First-principles data

formula, symmetry, functional, result
Ho6ErS8, Fm-3m, PBEsol, modulus of elasticity in shear 57 GPa; modulus of elasticity 142 GPa
Nb3WSe8, Pm, optB86b-vdW, calculated electronic band gap 0.00 eV
Ru3Si7, Im-3m, r2SCAN, magnetization M 0.00 μ_B/atom
TaNb4Sb2, I4/mmm, r²SCAN+rVV10, formation energy per atom -0.14 eV/atom